Simulation summary

crystal; symmetry; theory; largest atomic moment [μB]; magnetisation [T]; size of the spin polarisation at Fermi level [%]; lead of parallel spins over the best other order [meV per magnetic atom]
GaRhTi₆; No. 123; r2SCAN; 1.43; 0.55; 72; 92